Relaxed structures from a DFT study of these cases:
- Si2Cl6 adsorbed on a full inhibitor layer of butanethiol (bound by BuSH → C4H9S* + ½ H2; 6.1 per nm²) on bare W(110)
- the reaction Si2Cl6 → Si(SiCl3)Cl2* + Cl* at a full inhibitor layer of butanethiol (bound by BuSH → C4H9S* + ½ H2; 6.1 per nm²) on bare W(110)
- the reaction [C4H9S]* + Si2Cl6 → Cl* + [C4H9S]Si(SiCl3)Cl2 at a full inhibitor layer of butanethiol (bound by BuSH → C4H9S* + ½ H2; 6.1 per nm²) on bare W(110)
- the reaction Si2Cl6 → Si2Cl5* + Cl* at a full inhibitor layer of butanethiol (bound by BuSH → C4H9S* + ½ H2; 6.1 per nm²) on bare W(110)
- Si2Cl6 adsorbed on a full inhibitor layer of butanethiol (bound by BuSH → C4H9S* + ½ H2; 6.1 per nm²), less one molecule per cell, on bare W(110)
- the reaction Si2Cl6 → Si(SiCl3)Cl2* + Cl* at a full inhibitor layer of butanethiol (bound by BuSH → C4H9S* + ½ H2; 6.1 per nm²), less one molecule per cell, on bare W(110)
- the reaction [C4H9S]* + Si2Cl6 → Cl* + [C4H9S]Si(SiCl3)Cl2 at a full inhibitor layer of butanethiol (bound by BuSH → C4H9S* + ½ H2; 6.1 per nm²), less one molecule per cell, on bare W(110)
- the reaction Si2Cl6 → Si2Cl5* + Cl* at a full inhibitor layer of butanethiol (bound by BuSH → C4H9S* + ½ H2; 6.1 per nm²), less one molecule per cell, on bare W(110)

They can include metastable forms and reference structures, such as a clean host or a free molecule. Learned potentials proposed many of the starting structures, and made any amorphous part.

A slab (C36Cl6H81S9Si2W84), relaxed in r2SCAN+rVV10 with the first 42 atoms held:
218
Lattice="12.9382 0 0 -5.9863 11.47 0 0 0 32.5" pbc="T T F"
W 3.862 0.273 6
W 11.586 0.819 6
W 6.373 1.365 6
W 1.159 1.912 6
W 8.883 2.458 6
W 3.669 3.004 6
W -1.545 3.55 6
W 6.179 4.096 6
W 0.965 4.643 6
W 8.69 5.189 6
W 3.476 5.735 6
W -1.738 6.281 6
W 5.986 6.827 6
W 0.772 7.374 6
W 8.497 7.92 6
W 3.283 8.466 6
W -1.931 9.012 6
W 5.793 9.558 6
W 0.579 10.104 6
W -4.635 10.651 6
W 3.09 11.197 6
W 0 0 8.235
W 7.724 0.546 8.235
W 2.51 1.092 8.235
W 10.235 1.639 8.235
W 5.021 2.185 8.235
W -0.193 2.731 8.235
W 7.531 3.277 8.235
W 2.317 3.823 8.235
W 10.042 4.37 8.235
W 4.828 4.916 8.235
W -0.386 5.462 8.235
W 7.338 6.008 8.235
W 2.124 6.554 8.235
W -3.09 7.101 8.235
W 4.635 7.647 8.235
W -0.579 8.193 8.235
W 7.145 8.739 8.235
W 1.931 9.285 8.235
W -3.283 9.832 8.235
W 4.441 10.378 8.235
W -0.772 10.924 8.235
W 8.878 2.467 10.449
W 3.684 2.997 10.443
W -4.624 10.651 10.447
W 3.858 0.275 10.45
W 11.588 0.819 10.484
W 6.383 1.354 10.453
W 1.164 1.912 10.494
W -1.545 3.557 10.5
W 6.171 4.102 10.458
W 0.972 4.639 10.491
W 8.692 5.186 10.458
W 3.472 5.739 10.504
W -1.751 6.287 10.452
W 5.988 6.829 10.477
W 0.751 7.362 10.483
W 8.489 7.92 10.455
W 3.275 8.449 10.474
W -1.925 9.011 10.453
W 5.792 9.562 10.495
W 0.577 10.097 10.465
W 3.103 11.205 10.49
W 7.714 0.552 12.618
W 2.517 1.099 12.623
W 5.019 2.167 12.638
W -0.206 2.709 12.612
W 7.524 3.266 12.631
W 10.037 4.368 12.628
W 4.851 4.897 12.628
W -3.098 7.097 12.624
W -0.592 8.204 12.633
W 7.159 8.743 12.615
W -3.278 9.822 12.634
W 4.39 10.289 12.629
W -0.788 10.926 12.644
W 2.349 3.784 12.734
W 7.338 5.994 12.658
W 2.117 6.603 12.677
W 1.886 9.289 12.666
W 10.198 1.637 12.768
W -0.429 5.48 12.774
W 4.637 7.611 12.798
W -5.963 11.434 12.76
S 11.242 0.229 14.434
S 0.67 4.107 14.444
S 9.053 3.059 14.527
S -1.565 6.878 14.523
S 6.587 7.357 14.539
S 0.798 10.638 14.487
S -4.143 11.101 14.518
S 4.246 3.431 14.559
S 3.337 6.792 14.751
H 3.7 0.558 15.744
H 6.896 1.247 15.72
H 2.477 8.882 15.696
H 6.25 3.964 15.781
H 9.086 5.123 15.78
H 8.493 8.103 15.814
H -1.402 8.934 15.779
C 7.278 0.247 15.946
H 8.371 0.277 15.937
H 10.633 4.266 15.924
H 0.082 7.971 15.928
C 2.632 0.508 15.979
H 2.235 1.528 15.984
C 5.194 4.125 16.019
C 9.546 4.151 15.978
H 4.988 5.198 16.025
C -1.01 7.931 15.975
C 3.212 8.141 16.018
C 7.418 8.147 16.011
H 4.195 8.623 16.016
H 7.111 9.197 16.006
C 11.644 0.829 16.147
H -0.211 0.963 16.13
H 11.172 1.811 16.2
C 1.051 4.684 16.173
H 2.139 4.766 16.19
H 0.631 5.69 16.21
H 0.939 2.802 17.214
H -0.563 3.709 17.218
H 7.344 6.388 17.242
H -2.62 7.299 17.244
H -3.223 10.214 17.192
H 5.679 10.407 17.174
H -0.361 11.147 17.189
C 0.735 11.149 17.235
H 4.132 11.23 17.227
H 5.069 2.404 17.305
H 3.654 3.431 17.346
H 7.994 3.42 17.266
C 4.75 3.453 17.304
C 9.085 3.533 17.284
C 0.525 3.813 17.291
C -1.524 7.344 17.274
H 5.912 7.389 17.339
C 7.007 7.432 17.283
H 1.032 10.098 17.328
C -3.65 11.223 17.26
C 5.214 11.395 17.276
H 9.484 2.515 17.376
H -1.188 6.305 17.37
H 1.836 7.267 17.431
C 2.898 7.534 17.377
H -4.732 11.08 17.361
H 3.446 6.589 17.486
H 3.956 0.582 18.409
H 6.854 1.491 18.395
H 9.064 5.355 18.433
H -1.435 9.169 18.413
H 2.745 9.402 18.449
C 7.187 0.449 18.469
C 2.872 0.458 18.502
H 8.283 0.492 18.471
H 2.464 1.475 18.546
C 5.276 4.165 18.548
H 6.369 4.222 18.504
C 9.501 4.352 18.503
H -2.352 4.504 18.479
H 4.929 5.205 18.535
C -1.071 8.139 18.495
C 7.55 8.108 18.537
H 8.644 8.147 18.486
H 0.023 8.212 18.489
C 3.262 8.442 18.545
H 4.331 8.674 18.489
H 7.222 9.154 18.549
C 11.58 0.547 18.619
H -0.273 0.7 18.645
C 0.897 4.422 18.643
H 11.142 1.55 18.681
H 1.988 4.512 18.71
H 0.514 5.448 18.689
H -0.721 3.539 19.796
C 4.841 3.494 19.845
C 0.368 3.627 19.827
C 9.106 3.702 19.823
H 7.451 6.378 19.847
C 7.111 7.417 19.821
C -1.532 7.521 19.809
H -3.061 10.16 19.763
H 5.604 10.196 19.807
C -3.442 11.184 19.791
C 5.161 11.195 19.826
H -0.382 11.265 19.807
C 0.71 11.306 19.774
H 5.208 2.465 19.901
H 0.782 2.615 19.853
H 9.562 2.713 19.927
H 3.751 3.455 19.922
H 8.023 3.568 19.892
H -1.141 6.506 19.921
H 6.02 7.405 19.905
H -2.622 7.455 19.859
C 2.942 7.807 19.891
H 1.077 10.282 19.889
H 4.075 11.072 19.853
H 3.462 6.85 19.997
H 1.871 7.605 19.99
H -4.522 11.125 19.951
H 7.035 0.411 20.639
H 2.984 0.209 20.659
H 5.214 4.03 20.721
H 9.424 4.305 20.677
H 7.508 7.921 20.706
H -1.192 8.106 20.667
H 3.241 8.446 20.725
H 11.455 0.205 20.757
H 0.632 4.119 20.766
Cl 2.466 5.541 22.544
Cl 2.475 2.23 22.757
Cl 11.645 2.303 22.767
Cl -1.285 5.618 22.844
Si 1.81 3.946 23.624
Si -0.547 3.938 23.722
Cl 2.562 4.074 25.509
Cl -1.14 3.889 25.667

A slab (C36Cl6H81S9Si2W84), relaxed in r2SCAN+rVV10 with the first 42 atoms held:
218
Lattice="12.9382 0 0 -5.9863 11.47 0 0 0 32.5" pbc="T T F"
W 3.862 0.273 6
W 11.586 0.819 6
W 6.373 1.365 6
W 1.159 1.912 6
W 8.883 2.458 6
W 3.669 3.004 6
W -1.545 3.55 6
W 6.179 4.096 6
W 0.965 4.643 6
W 8.69 5.189 6
W 3.476 5.735 6
W -1.738 6.281 6
W 5.986 6.827 6
W 0.772 7.374 6
W 8.497 7.92 6
W 3.283 8.466 6
W -1.931 9.012 6
W 5.793 9.558 6
W 0.579 10.104 6
W -4.635 10.651 6
W 3.09 11.197 6
W 0 0 8.235
W 7.724 0.546 8.235
W 2.51 1.092 8.235
W 10.235 1.639 8.235
W 5.021 2.185 8.235
W -0.193 2.731 8.235
W 7.531 3.277 8.235
W 2.317 3.823 8.235
W 10.042 4.37 8.235
W 4.828 4.916 8.235
W -0.386 5.462 8.235
W 7.338 6.008 8.235
W 2.124 6.554 8.235
W -3.09 7.101 8.235
W 4.635 7.647 8.235
W -0.579 8.193 8.235
W 7.145 8.739 8.235
W 1.931 9.285 8.235
W -3.283 9.832 8.235
W 4.441 10.378 8.235
W -0.772 10.924 8.235
W 8.878 2.466 10.449
W 3.684 2.997 10.444
W -4.624 10.651 10.447
W 3.858 0.274 10.45
W 11.589 0.819 10.485
W 6.383 1.353 10.452
W 1.164 1.912 10.494
W -1.545 3.557 10.499
W 6.171 4.102 10.458
W 0.972 4.639 10.492
W 8.692 5.186 10.458
W 3.472 5.739 10.504
W -1.751 6.288 10.452
W 5.988 6.831 10.477
W 0.752 7.362 10.483
W 8.488 7.92 10.456
W 3.276 8.449 10.474
W -1.925 9.011 10.453
W 5.793 9.563 10.495
W 0.578 10.097 10.465
W 3.103 11.205 10.489
W 7.713 0.552 12.616
W 2.518 1.098 12.622
W 5.02 2.167 12.637
W -0.205 2.71 12.614
W 7.525 3.266 12.631
W 10.037 4.368 12.626
W 4.852 4.899 12.625
W -3.097 7.097 12.625
W -0.593 8.203 12.634
W 7.158 8.743 12.614
W -3.279 9.822 12.634
W 4.388 10.288 12.629
W -0.788 10.925 12.645
W 2.35 3.782 12.738
W 7.338 5.995 12.659
W 2.117 6.602 12.677
W 1.885 9.288 12.667
W 10.198 1.637 12.769
W -0.43 5.48 12.776
W 4.634 7.612 12.797
W -5.963 11.436 12.76
S 11.238 0.221 14.431
S 0.668 4.106 14.445
S 9.059 3.064 14.529
S -1.564 6.884 14.527
S 6.594 7.357 14.543
S 0.802 10.642 14.487
S -4.138 11.103 14.521
S 4.245 3.432 14.554
S 3.338 6.784 14.752
H 3.725 0.517 15.743
H 6.9 1.257 15.714
H 2.464 8.859 15.717
H 6.251 3.936 15.778
H 9.131 5.142 15.764
H 8.52 8.069 15.806
H -1.391 8.946 15.777
C 7.284 0.258 15.942
H 8.378 0.291 15.932
H 10.657 4.25 15.922
H 0.083 7.969 15.938
C 2.656 0.505 15.974
H 2.293 1.537 15.963
C 5.199 4.13 16.007
C 9.568 4.16 15.972
H 5.023 5.208 15.998
C -1.01 7.94 15.981
C 3.206 8.121 16.03
C 7.446 8.141 16.006
H 4.185 8.61 16.033
H 7.167 9.198 15.994
C 11.601 0.804 16.156
H -0.262 0.987 16.151
H 11.085 1.763 16.221
C 1.013 4.676 16.184
H 2.094 4.824 16.204
H 0.532 5.653 16.238
H 1.02 2.776 17.196
H -0.54 3.577 17.199
H -3.27 10.224 17.215
H 5.719 10.38 17.179
H 4.13 11.119 17.206
H -0.351 11.156 17.188
C 0.745 11.163 17.234
H 4.991 2.421 17.296
H 3.632 3.523 17.342
C 4.728 3.486 17.295
H 7.994 3.485 17.26
C 9.087 3.565 17.28
C 0.538 3.755 17.284
H 7.331 6.393 17.251
H -2.63 7.338 17.251
C -1.534 7.366 17.282
H 5.922 7.428 17.335
C 7.018 7.445 17.282
H 1.046 10.114 17.331
C -3.655 11.251 17.266
C 5.2 11.341 17.273
H 9.453 2.536 17.379
H -1.214 6.322 17.382
H 1.838 7.205 17.425
C 2.895 7.496 17.381
H -4.743 11.155 17.37
H 3.463 6.562 17.487
H 3.983 0.555 18.406
H 6.857 1.511 18.385
H 9.125 5.393 18.42
H -1.424 9.193 18.418
C 2.894 0.487 18.496
C 7.195 0.472 18.463
H 8.291 0.519 18.464
H 2.537 1.523 18.512
C 5.298 4.166 18.537
H 6.391 4.166 18.483
C 9.526 4.376 18.497
H -2.321 4.487 18.479
H 5.004 5.223 18.534
C 7.569 8.118 18.534
H 8.664 8.125 18.495
C -1.068 8.159 18.501
H 0.026 8.223 18.489
H 4.296 8.643 18.527
H 7.27 9.173 18.536
H 2.706 9.359 18.452
C 11.51 0.518 18.619
C 3.228 8.402 18.559
H -0.355 0.736 18.658
H 11.013 1.494 18.664
C 0.851 4.362 18.653
H 1.93 4.54 18.73
H 0.385 5.352 18.717
H 0.888 2.529 19.82
H -0.693 3.306 19.754
C 0.381 3.498 19.815
C 4.84 3.505 19.83
C 9.101 3.747 19.818
C 7.096 7.448 19.817
C -1.529 7.554 19.822
H -3.094 10.234 19.819
H 5.63 10.192 19.841
H 4.047 10.966 19.841
C 5.122 11.16 19.832
C -3.462 11.264 19.8
H -0.368 11.286 19.809
C 0.724 11.332 19.773
H 5.138 2.453 19.864
H 9.519 2.742 19.928
H 3.75 3.538 19.921
H 8.014 3.653 19.883
H 7.404 6.399 19.853
H -1.145 6.538 19.946
H -2.62 7.497 19.875
H 6.004 7.47 19.883
C 2.877 7.766 19.896
H 1.095 10.31 19.891
H -4.548 11.224 19.932
H 3.395 6.809 20.023
H 1.804 7.562 19.962
H 7.048 0.443 20.634
H 2.946 0.315 20.663
H 5.26 4.001 20.708
H 9.436 4.343 20.67
H 7.495 7.946 20.704
H -1.184 8.148 20.672
H 3.149 8.406 20.739
H 11.363 0.208 20.759
H 0.581 3.98 20.772
Cl 5.335 6.402 22.64
Cl 1.21 6.121 22.674
Cl 2.713 3.154 22.864
Si 2.332 4.894 23.848
Si 4.341 5.953 24.357
Cl 3.947 7.666 25.38
Cl 5.478 4.715 25.501
Cl 1.328 4.496 25.571

A slab (C32Cl6H72S8Si2W84), relaxed in r2SCAN+rVV10 with the first 42 atoms held:
204
Lattice="12.9382 0 0 -5.9863 11.47 0 0 0 32.5" pbc="T T F"
W 3.862 0.273 6
W 11.586 0.819 6
W 6.373 1.365 6
W 1.159 1.912 6
W 8.883 2.458 6
W 3.669 3.004 6
W -1.545 3.55 6
W 6.179 4.096 6
W 0.965 4.643 6
W 8.69 5.189 6
W 3.476 5.735 6
W -1.738 6.281 6
W 5.986 6.827 6
W 0.772 7.374 6
W 8.497 7.92 6
W 3.283 8.466 6
W -1.931 9.012 6
W 5.793 9.558 6
W 0.579 10.104 6
W -4.635 10.651 6
W 3.09 11.197 6
W 0 0 8.235
W 7.724 0.546 8.235
W 2.51 1.092 8.235
W 10.235 1.639 8.235
W 5.021 2.185 8.235
W -0.193 2.731 8.235
W 7.531 3.277 8.235
W 2.317 3.823 8.235
W 10.042 4.37 8.235
W 4.828 4.916 8.235
W -0.386 5.462 8.235
W 7.338 6.008 8.235
W 2.124 6.554 8.235
W -3.09 7.101 8.235
W 4.635 7.647 8.235
W -0.579 8.193 8.235
W 7.145 8.739 8.235
W 1.931 9.285 8.235
W -3.283 9.832 8.235
W 4.441 10.378 8.235
W -0.772 10.924 8.235
W 3.859 0.276 10.456
W 11.583 0.814 10.481
W 6.375 1.357 10.461
W 1.169 1.912 10.487
W 8.881 2.467 10.462
W 3.682 3.004 10.461
W -1.549 3.56 10.487
W 6.171 4.102 10.461
W 0.957 4.629 10.481
W 8.694 5.187 10.456
W 3.465 5.727 10.496
W -1.744 6.293 10.461
W 5.982 6.825 10.465
W 0.77 7.36 10.496
W 8.488 7.918 10.461
W 3.277 8.457 10.451
W -1.923 9.007 10.461
W 5.801 9.566 10.484
W 0.579 10.1 10.465
W -4.626 10.653 10.462
W 3.092 11.207 10.484
W 7.711 0.554 12.616
W 2.517 1.085 12.622
W -0.225 2.678 12.598
W 7.514 3.269 12.643
W 10.032 4.371 12.622
W 4.825 4.929 12.647
W 2.161 6.616 12.612
W -0.566 8.197 12.647
W 7.158 8.73 12.617
W -3.282 9.813 12.643
W 4.405 10.317 12.612
W 5.016 2.173 12.65
W 7.337 5.996 12.651
W -3.099 7.091 12.65
W 4.632 7.624 12.69
W 1.912 9.273 12.69
W -0.783 10.917 12.651
W 10.209 1.631 12.767
W 2.33 3.808 12.778
W -0.406 5.466 12.778
W 6.957 11.444 12.768
S 0.558 3.97 14.429
S 11.167 0.129 14.462
S 9.061 3.136 14.545
S 4.121 3.479 14.528
S -1.526 6.902 14.528
S 6.375 7.272 14.492
S 0.793 10.656 14.493
S -4.118 11.122 14.544
H 6.608 1.255 15.704
H 8.288 8.076 15.706
H 3.798 0.431 15.762
H 5.871 4.536 15.809
H 8.855 5.21 15.76
H -1.396 8.945 15.806
C 7.164 0.339 15.928
H 8.232 0.568 15.885
C 7.218 8.146 15.928
H 6.928 9.199 15.885
C 2.728 0.494 15.986
H 2.435 1.547 15.969
C 9.405 4.291 15.987
C 4.803 4.411 16.012
H 10.474 4.518 15.973
H 4.324 5.394 16.004
C -1.017 7.939 16.011
H 0.077 7.967 16.006
H 4.64 9.036 15.996
H 3.158 9.936 15.997
C 4.911 11.155 16.245
C 0.528 3.924 16.283
H 0.259 1.8 16.462
H -1.234 2.709 16.464
C 4.137 9.878 16.481
H 1.579 3.942 16.583
H 0.06 4.865 16.582
H 10.39 0.555 16.671
H 5.917 11.106 16.671
C -0.205 2.718 16.84
H 4.943 2.613 17.169
H 7.893 3.4 17.217
H 7.154 6.443 17.229
H -2.679 7.237 17.166
C 6.838 7.493 17.239
H -3.357 10.213 17.218
H -0.305 10.968 17.229
C 0.773 11.171 17.239
C 4.539 3.627 17.28
C 8.963 3.632 17.277
C -1.593 7.346 17.28
H 5.748 7.476 17.338
H 1.26 10.196 17.339
C -3.641 11.271 17.278
H 9.471 2.665 17.384
H 3.458 3.504 17.424
H -1.206 6.33 17.425
H -4.733 11.28 17.385
H 3.704 7.473 17.869
H 2.203 8.384 17.875
C 3.984 9.626 17.979
C 3.214 8.354 18.291
H 4.068 0.424 18.406
C 7.112 0.568 18.443
H 8.179 0.818 18.407
H 6.586 1.526 18.365
C -0.193 2.737 18.37
H 6.214 4.399 18.387
H 8.732 5.449 18.405
C 7.443 8.206 18.444
H 8.535 8.181 18.367
H -1.687 9.188 18.386
H 7.173 9.268 18.407
H 4.976 9.576 18.442
H 3.482 10.482 18.443
C 2.977 0.44 18.51
H 2.701 1.499 18.549
C 5.134 4.278 18.525
C 9.243 4.486 18.51
C -1.293 8.175 18.524
H 10.311 4.722 18.551
H 4.731 5.291 18.64
H -0.208 8.289 18.639
H 12.474 0.609 18.723
H 10.973 1.53 18.723
H 0.847 2.76 18.717
H -0.643 3.674 18.718
C 12.025 1.562 19.016
Cl 1.578 5.649 19.31
H 3.128 8.205 19.369
H 5.209 2.437 19.678
H -2.957 7.386 19.677
C 4.853 3.465 19.782
H 7.759 3.54 19.785
C 8.817 3.81 19.808
H 7.255 6.548 19.836
C -1.882 7.549 19.782
C 6.99 7.607 19.768
H -3.177 10.159 19.786
H -0.26 11.11 19.836
C -3.418 11.225 19.808
C 0.802 11.362 19.768
H 5.903 7.677 19.871
H 1.364 10.429 19.872
H 9.385 2.891 19.977
H 3.779 3.415 19.98
H -1.426 6.575 19.979
H -4.495 11.314 19.976
H 12.066 1.628 20.105
H 7.038 0.53 20.619
H 7.441 8.122 20.619
H 3.079 0.194 20.668
H 5.333 3.898 20.662
H 8.976 4.464 20.668
H -1.722 8.175 20.661
Si 1.831 6.075 21.285
Cl 0.996 7.872 21.739
Cl 3.808 6.165 21.75
Cl -1.182 4.307 21.946
Cl 1.65 2.588 21.953
Si 0.787 4.36 22.464
Cl 0.966 4.664 24.466

A slab (C32Cl6H72S8Si2W84), relaxed in r2SCAN+rVV10 with the first 42 atoms held:
204
Lattice="12.9382 0 0 -5.9863 11.47 0 0 0 32.5" pbc="T T F"
W 3.862 0.273 6
W 11.586 0.819 6
W 6.373 1.365 6
W 1.159 1.912 6
W 8.883 2.458 6
W 3.669 3.004 6
W -1.545 3.55 6
W 6.179 4.096 6
W 0.965 4.643 6
W 8.69 5.189 6
W 3.476 5.735 6
W -1.738 6.281 6
W 5.986 6.827 6
W 0.772 7.374 6
W 8.497 7.92 6
W 3.283 8.466 6
W -1.931 9.012 6
W 5.793 9.558 6
W 0.579 10.104 6
W -4.635 10.651 6
W 3.09 11.197 6
W 0 0 8.235
W 7.724 0.546 8.235
W 2.51 1.092 8.235
W 10.235 1.639 8.235
W 5.021 2.185 8.235
W -0.193 2.731 8.235
W 7.531 3.277 8.235
W 2.317 3.823 8.235
W 10.042 4.37 8.235
W 4.828 4.916 8.235
W -0.386 5.462 8.235
W 7.338 6.008 8.235
W 2.124 6.554 8.235
W -3.09 7.101 8.235
W 4.635 7.647 8.235
W -0.579 8.193 8.235
W 7.145 8.739 8.235
W 1.931 9.285 8.235
W -3.283 9.832 8.235
W 4.441 10.378 8.235
W -0.772 10.924 8.235
W 3.854 0.27 10.43
W 6.372 1.354 10.427
W 8.857 2.475 10.407
W 6.143 4.108 10.423
W 8.504 7.918 10.418
W -1.919 9.005 10.42
W -4.605 10.636 10.42
W 11.595 0.825 10.45
W 1.143 1.895 10.501
W 3.656 3.007 10.457
W 0.951 4.622 10.533
W 8.687 5.181 10.465
W 3.477 5.741 10.495
W -1.729 6.262 10.514
W 5.969 6.817 10.491
W 0.769 7.373 10.502
W 3.291 8.472 10.529
W 5.786 9.565 10.497
W 0.593 10.112 10.479
W 3.102 11.187 10.518
W -1.543 3.568 10.565
W 7.707 0.628 12.614
W 2.566 1.056 12.613
W 4.986 2.174 12.593
W 7.448 3.303 12.581
W 7.285 5.973 12.607
W -3.056 7.1 12.599
W -0.619 8.27 12.628
W 7.244 8.732 12.579
W -3.226 9.761 12.606
W 4.55 10.495 12.648
W -0.757 10.938 12.614
W 10.09 1.723 12.68
W -0.261 2.628 12.736
W 2.233 3.73 12.662
W 9.907 4.345 12.737
W 4.763 4.838 12.724
W 2.187 6.528 12.673
W -5.826 11.355 12.692
W 4.739 7.662 12.83
W 1.846 9.241 12.865
W -0.278 5.597 13.092
S 11.558 0.784 14.289
S 8.712 2.697 14.509
S -2.322 5.821 14.497
S 6.618 7.416 14.46
S -4.118 10.992 14.488
S 0.762 10.957 14.46
S 4.255 3.231 14.62
S 0.595 3.891 14.591
Cl 3.737 6.263 14.575
Si 0.806 7.467 14.606
Cl 3.775 9.351 14.614
Cl -0.911 8.623 15.581
H 3.41 0.864 15.787
H 6.352 3.457 15.792
H 9.912 0.582 15.93
H -3.098 7.582 15.858
C 2.453 0.398 16.029
H 6.554 1.261 16.022
H 8.812 6.148 15.977
C -3.102 6.51 16.043
C 6.357 0.196 16.129
C 10.967 0.835 16.051
C 5.335 3.744 16.053
H 8.296 4.376 16.129
H 5.29 4.834 16.093
C 6.88 8.142 16.133
H 6.289 9.057 16.107
H 5.283 0.028 16.223
H 1.723 1.192 16.189
C 8.898 3.472 16.217
H -1.155 3.849 16.175
H 7.932 8.423 16.187
H 11.045 1.893 16.3
H 9.945 3.758 16.271
C -0.085 4.002 16.318
H 0.064 5.055 16.556
Si 1.835 7.348 16.914
H -2.625 10.194 17.023
H 5.35 10.402 16.955
H 12.709 0.032 17.069
H 5.421 6.902 17.106
H 1.006 9.923 17.146
C 5.63 11.443 17.111
H -4.362 10.295 17.244
C -3.448 10.899 17.194
H 2.192 11.204 17.178
H 0.146 2.094 17.3
H 3.735 3.135 17.345
C -2.415 6.189 17.346
H 7.067 6.318 17.271
H -1.376 6.497 17.285
C 6.454 7.227 17.261
C 1.12 11.001 17.255
H 8.932 1.677 17.419
H 5.121 2.086 17.418
H 7.401 2.513 17.422
C 8.48 2.666 17.428
C 0.478 3.128 17.416
H 1.569 3.115 17.369
C 4.83 3.137 17.352
H -2.424 5.12 17.546
Cl 2.634 5.502 17.46
Cl 3.365 8.597 17.651
H -2.989 8 18.341
C 2.728 0.149 18.526
H 10.016 0.353 18.483
C 11.105 0.443 18.479
H 3.605 0.801 18.47
H 5.026 4.944 18.476
H 8.773 6.708 18.464
C -3.095 6.921 18.499
Cl 0.454 7.614 18.47
H 5.89 8.828 18.53
H 11.319 1.512 18.579
C 5.316 3.898 18.58
H 6.407 3.895 18.611
C 6.556 7.969 18.588
C 0.586 11.406 18.626
H 1.875 0.813 18.694
H 6.562 1.026 18.709
C 8.893 3.399 18.706
H 9.978 3.527 18.689
H 8.477 4.413 18.689
H 7.563 8.38 18.701
H -0.46 11.086 18.692
H -1.061 3.682 18.819
C 0.033 3.677 18.775
H 0.335 4.725 18.843
H -2.246 10.005 19.572
H 6.753 11.037 19.624
C -3.113 10.659 19.699
H 2.428 11.08 19.733
C 5.669 11.168 19.688
H 5.155 6.796 19.75
C 6.193 7.133 19.805
H 1.307 9.732 19.807
H -3.993 10.016 19.794
H 5.217 10.181 19.79
C 1.369 10.819 19.794
C 4.756 3.349 19.884
H 3.669 3.445 19.901
H 6.829 6.245 19.884
C -2.571 6.54 19.879
H 0.261 1.867 19.963
H 4.996 2.289 20.014
C 8.509 2.705 20.004
C 0.584 2.91 19.966
H 1.675 2.915 19.961
H -1.51 6.761 19.986
H 8.984 1.726 20.084
H 7.432 2.556 20.086
H -2.706 5.472 20.068
H 11.439 0.25 20.604
H -2.991 11.198 20.641
H 5.15 3.89 20.747
H -3.109 7.084 20.659
H 6.311 7.709 20.725
H 0.989 11.197 20.746
H 8.826 3.299 20.864
H 0.253 3.358 20.905
